amorphous HfO2 with an unpassivated surface, etch step *HfBr + HBr(g) → *HfBr-Br + H (on 1 O) (HBr splitting its H-Br bond; once the site has reacted with 1 HBr), surface unit cell of 1.19 nm² / r2SCAN+rVV10 (remark: one patch of a glass that a learned potential made; the product is barely a minimum) / d(Hf–Br) of the new bond in the product 3.03 Å